- hydroxylated (101) face of α-cristobalite SiO<sub>2</sub> with 4.9 OH nm⁻² present as single silanols, band of the Si-O stretch of O bonded to Hf and Si (mixed with the O-C stretch of CH2 bonded to C and O; one mode per cell) at the reacting site after the step O-H* + Hf(OEt)4 → O-Hf(OEt)3* + EtOH, computational cell 1.6 nm² in area: rev-vdW-DF2 (remark: not checked against measurements; the product may have lower forms) infrared intensity (per cell, field normal to the surface) 290 km/mol